First-principles data

formula & space group & functional & remark & DOS within ~0.2 eV of EF [states/eV per atom] & avg. Fermi velocity vF [10⁵ m/s] \\
\hline
Cr2CO & P-6m2, hexagonal & WC & doubtful & 0.788 & 3.460 \\